[MACE-MPA-0 (machine-learned potential)] Pb₂Sn₄S₃Se₃ [P2/m, monoclinic], (001) biaxial strain, ε = +1.6%: energy relative to the unstrained cell = 2.288 meV/atom, mean in-plane stress, positive in tension = 0.839 GPa